Calculated properties

formula	symmetry	case	theory	remark	result
a-In–Ga–Zn–O with cation ratio In:Ga:Zn = 10:1:1	-	O atom (bonded to 3 In and 1 Zn; 3.52 Å from the defect) at an O vacancy with one H 2.6 Å away (charge -1; as H on metal; the missing O was bonded to 3 In; the metals nearest to the vacant site are In at 1.9 Å, In at 2.2 Å, In at 2.3 Å, In at 2.9 Å and Zn at 3.2 Å)	r²SCAN	not checked against measurements; a learned potential made the glass; it may ionize in a larger cell; metals trap two of the electrons, and in HSE06 such forms are almost never as stable as charge +1; without the cell's charged background, about 0.2 eV higher per unit of positive charge; with the core hole its sign may differ	O 1s binding energy shift in the initial-state approximation, relative to the O mean in the pristine film 0.04 eV; O 1s binding energy shift without final-state effects, relative to the same atom in the absence of the defect -0.28 eV
oxygen interstitial (O_i) in amorphous In-Zn oxide with In:Zn = 1:3	-	at a site where it rests at charge 0 as a peroxide ion, with O bonded to Zn at 1.98 Å, Zn at 2.00 Å, and O bonded to Zn at 1.99 Å, In at 2.14 Å	HSE06 (relaxed in HSE06)	a learned potential made the glass; not checked against measurements, and a related check on crystals missed; one site in one model; includes a lasting rearrangement of the glass	charge-state transition level (0/-1) under the CBM 0.05 eV; charge-state transition level (-1/-2) under the CBM 1.07 eV; charge-state transition level (0/-2) referenced to the VBM 1.62 eV; acceptor ionization energy (0/-1) 2.14 eV; charge-state transition level (-1/-2) referenced to the VBM 1.11 eV
Ir(111) with no preadsorbed species	-	band of the symmetric Ir-O stretch of O bonded to three Ir (one mode per cell) at the reacting site after the step RuO4 → RuO3* + O*, 1.0 nm² cell	rev-vdW-DF2	the product may have lower forms	mean internuclear distance r of the bonds taking part in the stretch 2.058 Å
polar orthorhombic (Pca21) Hf0.5Zr0.5O2 with Y on 3.12% of the cation sites and H on 1.56% of the anion sites	-	stress-free, one quasi-random Zr16Hf15YO63H cell, uniform polarization reversal with the polar and spacer layers swapping roles	r²SCAN+rVV10	this method missed its lab check; another path to the same state is lower; real films switch at far lower fields	intrinsic coercive field from max. dE/dP along the path, forward switching 17.1 MV/cm; intrinsic coercive field from the maximum slope of the switching path, backward 15.6 MV/cm
InGaZnO4 (amorphous)	-	O atom (of those within 4 Å) whose 1s level changes most at an O vacancy (charge +2)	r²SCAN with half a core hole	such values missed their lab check; a learned potential made the glass; some sites include a lasting rearrangement of the glass	defect-induced shift of the O K-edge XAS onset for the same atom (highest of 71 sites) 1.11 eV; spread (1 s.d.) of the X-ray absorption onset shift at the oxygen K edge among 71 sites 0.40 eV; mean shift of the O K-edge absorption onset for the 5 sites coordinated by 2 In and 1 Ga, relative to the same atom in the defect-free structure -0.55 eV; averaged shift in the absorption threshold energy of the O K edge relative to the same atom without the defect, 3 sites bonded to 3 In -0.16 eV
gaseous Ca(OH)	-	name: hydroxocalcium	binary-encounter-Bethe (BEB) theory on G0W0 levels//ωB97X-D3(BJ)	not checked against measurements	total electron-impact ionization cross section at 8 eV 1.48 Å²; total electron-impact ionization cross section at 10 eV 2.42 Å²; total electron-impact ionization cross section at 12 eV 3.34 Å²; total electron-impact ionization cross section at 15 eV 4.39 Å²; total electron-impact ionization cross section at 20 eV 5.59 Å²; total electron-impact ionization cross section at 30 eV 6.62 Å²
amorphous In-Ga oxide (In:Ga = 3:1)	-	O atom (bonded to 3 In and 1 Ga; 2.97 Å from the defect) at an O vacancy (charge +2; the missing O was bonded to 2 In and 1 Ga; nearest metals In at 2.3 Å, Ga at 2.3 Å, In at 2.4 Å, Ga at 3.2 Å and In at 3.4 Å)	r²SCAN	such values missed their lab check; a learned potential made the glass; includes a lasting rearrangement of the glass	NQCC C_Q for ¹⁷O -2.86 MHz; EFG asymmetry parameter η 0.68
TiTaN2	I41/amd	H interstitial defect, under 1 bar of H2, if no compound forms	RPBE on rescaled r²SCAN geometries	not checked against measurements; the real crystal is probably full of vacancies, unlike this ideal one	log10 of the equilibrium concentration of dissolved H in atoms per host atom at 100 °C -35.7; log10 of the equilibrium concentration of dissolved H in atoms per host atom at 400 °C -21.4; log10 of the equilibrium concentration of dissolved H in atoms per host atom at 800 °C -14.9
rutile TiO2 with 2 Al for Ti and 1 O vacancy in 8 formula units	-	lowest arrangement found, (110) film clamped to the lattice of MoO2, space group P1	r²SCAN+rVV10	not checked against measurements; the film keeps a shear from its dopants' order	in-plane strain imposed via the basal lattice parameter (positive = tensile) 6.94 %; in-plane strain imposed via lattice parameter c (positive = tensile) -5.85 %
clean InN(000-1) surface with indium adatoms in a (2×2) arrangement	-	reaction GeH4(g) → GeH3* + H* (dissociative adsorption; GeH3 goes to the In adatom and H to the N rest atom) at an adatom and the nearest rest atom (bare In and bare N), 1.30 nm² cell	r²SCAN+rVV10	this method missed its lab check on barriers; no saddle was found; the barrier from the intact adsorbed state is unknown	E_act, measured from the start of the reaction coordinate 0.00 eV
the aqueous cleavage of the Si-Si bond of Si(SiH3)2(OH)-SiH3 (a cluster model of silicon) by NH3	-	3 further explicit waters, etchant at 1 mol/L, associative path	ωB97M-V/C-PCM//B3LYP-D4	this method missed its lab check	Gibbs free energy of association of the separated reactants into the reactant complex at 25 °C 21.4 kJ mol⁻¹; G(first intermediate, adduct) − G(separated reactants) at 25 °C 57.8 kJ mol⁻¹; ΔG of the second intermediate vs. separated reactants (bond broken, new group bound to the center, 25 °C) 110.9 kJ mol⁻¹; ΔG(TS3, H transfer) vs. separated reactants at 25 °C 113.5 kJ mol⁻¹; ΔG of the product complex vs. separated reactants (25 °C) -32.1 kJ mol⁻¹
SiH3 at Si-terminated WSi2(112) (tetragonal polymorph) precovered by 9.6 CO per nm²	-	1.24 nm² cell	rev-vdW-DF2	the surface itself rearranges; the layer rearranges into a lower form than its reference; an adsorbed state may be short-lived; the layer has a lower arrangement that the search missed; the search may have missed a lower arrangement of the layer; may include a further rebuilding of the surface; the layer is metastable	d_min(Si_ads-Si_surf) 2.39 Å; silicon–hydrogen bond length in the adsorbate 1.49 Å
ZrO2(001) (monoclinic, clean surface)	-	etch step *OH + *OH → *O + H2O(g) (H2O forming from OH and a neighbouring OH; once the site has reacted with 2 HCl), 1.07 nm² cell	rev-vdW-DF2//r²SCAN+rVV10	not checked against measurements; the initial surface may have a lower form; the product is barely a minimum; the surface is metastable, as it has a lower form	reaction energy to the pre-desorption adsorbed state 1.17 eV
Mo(110) with no preadsorbed species	-	band of the C-C stretch of CH bonded to two C and Mo (mixed with the bend of CH bonded to two C and Mo; bend of CH bonded to two C and two Mo; the 2nd highest in wavenumber of 3 such; 2 modes per cell) at the reacting site after the step aniline → NHPh* + H* (aniline dissociates at a bond to H), 1.1 nm² cell	PBEsol	not checked against measurements; the product may have lower forms	infrared intensity per cell for polarization perpendicular to the surface 0.0 km/mol
AlN(10-10), with one F on each top Al and one H on each top N	-	intact adsorbed Hf(NMe2)4, coverage 1.08 per nm²	r²SCAN on r²SCAN+rVV10 geometries	-	vacuum-level shift upon adsorption (vs. the adsorbate-free surface) -1.31 eV
bare NiSi(010), in the setting Pnma, whose b is the shortest axis	-	C atom (bonded to H and 2 C, and to Si of the surface; one of 2 alike) of intact adsorbed CpH, coverage 0.89 per nm²	RPBE ΔSCF on r²SCAN+rVV10 geometries	not checked against measurements; the thin slab distorts; the surface is metastable, as it has a lower form	core-level C 1s binding-energy shift (relative to C bonded to H and 2 C in gaseous CpH, C-C 1.35 to 1.49 Å, after adding the adsorbate-free surface's work function) -1.39 eV